Calculated properties

polar Pca2₁ phase of HfO₂ with 6.25 cat.% Er and compensating vacancies on 1.56% of O sites, (111) film at +2% biaxial strain, one quasi-random Hf30Er2O63 cell
functional: r2SCAN+rVV10
mean bond distance of Er to its bonded neighbours: 2.262 Å